DFT results

| Crystal | System | Theory | Remark | Result |
|---|---|---|---|---|
| the gas-phase reaction Mo(CO)6 → Mo(CO)5 + CO | - | ωB97M-V//PBE0-D3(BJ) | this method missed its lab check | reaction enthalpy at 298 K 154.9 kJ/mol |
| the gas-phase reaction BiH2(SMe) → BiH + MeSH | - | ωB97M-V//PBE0-D3(BJ) | not checked against measurements; spin-orbit coupling is treated only roughly | reaction enthalpy at 298 K 48.5 kJ/mol; Gibbs energy of reaction at 298 K and 1 bar 9 kJ/mol; Gibbs energy of reaction at 500 K and 1 bar -18 kJ/mol; Gibbs energy of reaction at 700 K and 1 bar -44 kJ/mol |
| gas-phase silylation Cu(Me-amd) + Si2H6 → Cu(SiH3) + SiH3N(C(CH3)(NCH3))(CH3) | Me-amd: N,N'-dimethylacetamidinate | CCSD(T)//ωB97X-D3(BJ) | not checked against measurements | reaction enthalpy at 298 K -46.8 kJ/mol |
| gas-phase reaction SbH2(NEtMe) → SbH2(NHMe) + C2H4 | - | ωB97M(2)//PBE0-D3(BJ) | not checked against measurements | reaction enthalpy at 298 K 79.4 kJ/mol |